Calculations on a (100) slab of magnesium zinc nitride Mg₂ZnN₂ [C2/m, monoclinic] (d_slab = 9.3 Å) with rev-vdW-DF2 yield an E_vac − E_CBM of 3.8 eV.
With MACE-MPA-0 (machine-learned potential), we obtain for a (010) slab of Ag2 As1 S4 Tl1 [I222, orthorhombic] (d_slab = 16.9 Å) a surface energy σ of 0.1 J m-2.
With HSE06, we obtain for the (10-10) surface of Sc3IrGa2Al3 [P-62m] (17.2 Å film) a calculated electronic band gap of 0.0 eV.
With HSE12, we obtain for Cd1 Hg1 Se1 Te3 Zn2 [Pm, monoclinic] a calculated electronic band gap of 1.6 eV.